Calculated properties

Compound  System  Method  Remark  Result
Ga vacancy near the interface between Al2O3 and In0.5Ga0.5As(110)  depth 1.0 Å into In0.5Ga0.5As from interface 1 (top In0.5Ga0.5As(110)/Al2O3 interface), bonded to 3 As and 1 O  HISS  one site in one model; a metastable level in HSE06; the defect moves or rebonds away from this site; includes a wider rearrangement of the stack; not converged with the cell's size; the same calculation in HSE06 missed its lab check  Fermi level position above the In0.5Ga0.5As VBM where the stable charge state changes between +1 and 0 0.62 eV
In substituting for P near the pseudomorphic In0.5Ga0.5As/InP(001) interface  2.1 Å from interface 1 on the InP side, site with 4 In neighbors  HISS  one site in one model; the same calculation in HSE06 missed its lab check  Fermi level position above the In0.5Ga0.5As VBM where the stable charge state changes between +1 and 0 0.24 eV; Fermi level position above the In0.5Ga0.5As VBM where the stable charge state changes between 0 and -1 0.59 eV